DFT results

Ni₅O₈ (100) surface (space group C2/m), 4.5 Å film by HSE06 (remark: not the ground state) -> maximum local spin moment 1.595 Bohr magnetons
CuCr₄AlSe₈ (space group F4̄3m) by AM05 -> maximum local spin moment 3.189 Bohr magnetons
double perovskite Sr₂GdRuO₆ by MS1 (remark: not the ground state) -> maximum local spin moment 6.824 Bohr magnetons
MnFe₃Se₄F₄ (space group P3m1) by HSE06 -> maximum local spin moment 4.283 Bohr magnetons
PbMn2Br6 (space group C2/m), sheet, 1 layer by TASK -> maximum local spin moment 4.630 Bohr magnetons
Rb₃FeO₃ (space group C2/m) by AM05 -> maximum local spin moment 3.607 Bohr magnetons
TmHg (space group Pm-3m), (110) surface, 5.2 Å film by r²SCAN -> maximum local spin moment 1.421 Bohr magnetons
BaTiNiAs₂, (100)-oriented film, about 12 Å thick by HSE06 -> maximum local spin moment 0.851 Bohr magnetons